DFT results

We ran G0W0+BSE on ZnGe2O5 (space group C2/c) and found that its refractive index at 589 nm including excitonic effects is 1.870.
When GeMg4O8Si (space group F-43m) (+1.5% biaxial strain parallel to (001), zero out-of-plane strain) is calculated with HSE06+BSE, the refractive index at 589 nm including excitonic effects is 1.797.